Simulation summary

Compound & Symmetry & Case & Method & Remark & Result \\
\hline
tetragonal SrZrSb & No. 139 & - & MACE-MPA-0 (machine-learned potential) & - & stiffness matrix element C44 27.35 GPa; VRH Poisson's ratio 0.261; longitudinal wave velocity of the polycrystalline aggregate 3.730 km s⁻¹; transverse wave speed c$_T$ in a polycrystalline solid 2.122 km s⁻¹; Debye temperature (elastic) 227.5 K \\
MgRhCu2 & P4/mmm & - & PET-OMat-S (machine-learned potential) & - & stiffness matrix element C44 82.66 GPa; VRH Poisson's ratio 0.324; longitudinal wave velocity of the polycrystalline aggregate 4.908 km s⁻¹; transverse wave speed c$_T$ in a polycrystalline solid 2.506 km s⁻¹; Debye temperature (elastic) 350.0 K \\
tetragonal Ti$_5$CuAl$_4$ & No. 123 & - & PET-OMat-S (machine-learned potential) & - & stiffness matrix element C44 99.20 GPa; VRH Poisson's ratio 0.287; longitudinal wave velocity of the polycrystalline aggregate 6.544 km s⁻¹; transverse wave speed c$_T$ in a polycrystalline solid 3.574 km s⁻¹; Debye temperature (elastic) 472.5 K \\
NbAl3 & Pm-3m & - & GGA-PBEsol & - & stiffness matrix element C44 99.40 GPa; VRH Poisson's ratio 0.274; longitudinal wave velocity of the polycrystalline aggregate 6.933 km s⁻¹; transverse wave speed c$_T$ in a polycrystalline solid 3.870 km s⁻¹; Debye temperature (elastic) 513.5 K \\
hexagonal Ni$_6$AgSb & No. 187 & - & SevenNet-l3i5 (machine-learned potential) & - & stiffness matrix element C44 51.35 GPa; VRH Poisson's ratio 0.363; longitudinal wave velocity of the polycrystalline aggregate 5.125 km s⁻¹; transverse wave speed c$_T$ in a polycrystalline solid 2.378 km s⁻¹; Debye temperature (elastic) 341.9 K \\
trigonal Ti$_2$TaRe$_3$ & No. 156 & - & MACE-MPA-0 (machine-learned potential) & - & stiffness matrix element C44 95.55 GPa; VRH Poisson's ratio 0.349; longitudinal wave velocity of the polycrystalline aggregate 5.121 km s⁻¹; transverse wave speed c$_T$ in a polycrystalline solid 2.469 km s⁻¹; Debye temperature (elastic) 330.3 K \\
PtRuAl2 & Fm-3m & - & GGA-PBEsol & - & stiffness matrix element C44 123.1 GPa; VRH Poisson's ratio 0.311; longitudinal wave velocity of the polycrystalline aggregate 5.670 km s⁻¹; transverse wave speed c$_T$ in a polycrystalline solid 2.971 km s⁻¹; Debye temperature (elastic) 415.7 K \\
tetragonal Ca$_2$MgNBi & No. 123 & - & PET-OMat-S (machine-learned potential) & - & stiffness matrix element C44 56.52 GPa; VRH Poisson's ratio 0.200; longitudinal wave velocity of the polycrystalline aggregate 4.813 km s⁻¹; transverse wave speed c$_T$ in a polycrystalline solid 2.948 km s⁻¹; Debye temperature (elastic) 347.4 K \\
rhombohedral Hg$_8$S$_6$SeTe & No. 160 & - & GGA-PBEsol & - & stiffness matrix element C44 12.42 GPa; VRH Poisson's ratio 0.378; longitudinal wave velocity of the polycrystalline aggregate 3.114 km s⁻¹; transverse wave speed c$_T$ in a polycrystalline solid 1.378 km s⁻¹; Debye temperature (elastic) 154.7 K \\
rhombohedral VMo$_4$ & No. 166 & - & PET-OMat-S (machine-learned potential) & - & stiffness matrix element C44 117.0 GPa; VRH Poisson's ratio 0.316; longitudinal wave velocity of the polycrystalline aggregate 6.279 km s⁻¹; transverse wave speed c$_T$ in a polycrystalline solid 3.256 km s⁻¹; Debye temperature (elastic) 437.1 K \\
cubic LiNbRhTl & No. 216 & - & GGA-PBEsol & - & stiffness matrix element C44 79.01 GPa; VRH Poisson's ratio 0.331; longitudinal wave velocity of the polycrystalline aggregate 4.603 km s⁻¹; transverse wave speed c$_T$ in a polycrystalline solid 2.316 km s⁻¹; Debye temperature (elastic) 308.5 K \\
tetragonal Rh$_3$CuNi$_4$ & No. 123 & - & MACE-MPA-0 (machine-learned potential) & - & stiffness matrix element C44 128.1 GPa; VRH Poisson's ratio 0.303; longitudinal wave velocity of the polycrystalline aggregate 5.638 km s⁻¹; transverse wave speed c$_T$ in a polycrystalline solid 2.998 km s⁻¹; Debye temperature (elastic) 430.3 K \\
Mo3Rh2Pt & P-6m2 & - & MACE-MPA-0 (machine-learned potential) & - & stiffness matrix element C44 104.5 GPa; VRH Poisson's ratio 0.324; longitudinal wave velocity of the polycrystalline aggregate 5.645 km s⁻¹; transverse wave speed c$_T$ in a polycrystalline solid 2.879 km s⁻¹; Debye temperature (elastic) 389.9 K \\
trigonal SrScZn$_2$Ga$_2$ & No. 164 & - & SevenNet-l3i5 (machine-learned potential) & - & stiffness matrix element C44 20.31 GPa; VRH Poisson's ratio 0.317; longitudinal wave velocity of the polycrystalline aggregate 4.095 km s⁻¹; transverse wave speed c$_T$ in a polycrystalline solid 2.120 km s⁻¹; Debye temperature (elastic) 254.6 K \\
rhombohedral SrCdC$_2$N$_4$ & No. 166 & superlattice with 1/1 periodicity & PET-OMat-S (machine-learned potential) & - & stiffness matrix element C44 9.71 GPa; VRH Poisson's ratio 0.393; longitudinal wave velocity of the polycrystalline aggregate 4.842 km s⁻¹; transverse wave speed c$_T$ in a polycrystalline solid 2.033 km s⁻¹; Debye temperature (elastic) 274.0 K \\
tetragonal Sr$_3$BN$_3$ & No. 123 & - & PET-MAD-S 1.6 (machine-learned potential) & - & stiffness matrix element C44 10.51 GPa; VRH Poisson's ratio 0.324 \\
Y2SbO2 & I4/mmm & - & MACE-MPA-0 (machine-learned potential) & - & stiffness matrix element C44 21.24 GPa; VRH Poisson's ratio 0.346; longitudinal wave velocity of the polycrystalline aggregate 4.852 km s⁻¹; transverse wave speed c$_T$ in a polycrystalline solid 2.354 km s⁻¹; Debye temperature (elastic) 290.7 K \\
hexagonal NaTlSe$_2$ & No. 187 & - & GGA-PBEsol & - & stiffness matrix element C44 13.76 GPa; VRH Poisson's ratio 0.341; longitudinal wave velocity of the polycrystalline aggregate 2.669 km s⁻¹; transverse wave speed c$_T$ in a polycrystalline solid 1.311 km s⁻¹; Debye temperature (elastic) 144.6 K \\
AlIn5N6 & R3 & - & PET-OMAD-S (machine-learned potential) & - & stiffness matrix element C44 52.88 GPa; VRH Poisson's ratio 0.311; hardness (Vickers, empirical estimate) 9.113 GPa; longitudinal wave velocity of the polycrystalline aggregate 5.812 km s⁻¹; transverse wave speed c$_T$ in a polycrystalline solid 3.043 km s⁻¹; Debye temperature (elastic) 415.1 K \\
SrAuZnGa2 & I-4m2 & - & PET-OMAD-S (machine-learned potential) & - & stiffness matrix element C44 29.84 GPa; VRH Poisson's ratio 0.307; longitudinal wave velocity of the polycrystalline aggregate 3.569 km s⁻¹; transverse wave speed c$_T$ in a polycrystalline solid 1.884 km s⁻¹; Debye temperature (elastic) 229.8 K \\
cubic VRhCo$_4$ & No. 216 & - & GGA-PBEsol & doubtful & stiffness matrix element C44 98.76 GPa; maximum spin magnetic moment on a single atom 1.497 μB; VRH Poisson's ratio 0.316; longitudinal wave velocity of the polycrystalline aggregate 6.146 km s⁻¹; transverse wave speed c$_T$ in a polycrystalline solid 3.191 km s⁻¹; Debye temperature (elastic) 471.7 K \\
hexagonal Y$_3$AuAl$_3$Ge$_2$ & No. 189 & - & PET-MAD-S 1.6 (machine-learned potential) & - & stiffness matrix element C44 61.62 GPa; VRH Poisson's ratio 0.270; longitudinal wave velocity of the polycrystalline aggregate 4.806 km s⁻¹; transverse wave speed c$_T$ in a polycrystalline solid 2.698 km s⁻¹; Debye temperature (elastic) 328.0 K \\
hexagonal NaCuSe & No. 187 & - & vdW-DF & - & stiffness matrix element C44 7.26 GPa; VRH Poisson's ratio 0.307; longitudinal wave velocity of the polycrystalline aggregate 3.750 km s⁻¹; transverse wave speed c$_T$ in a polycrystalline solid 1.980 km s⁻¹; Debye temperature (elastic) 233.6 K \\
KGaO2 & P63/mmc & - & MACE-MPA-0 (machine-learned potential) & - & stiffness matrix element C44 45.04 GPa; VRH Poisson's ratio 0.277; longitudinal wave velocity of the polycrystalline aggregate 6.096 km s⁻¹; transverse wave speed c$_T$ in a polycrystalline solid 3.383 km s⁻¹; Debye temperature (elastic) 482.7 K \\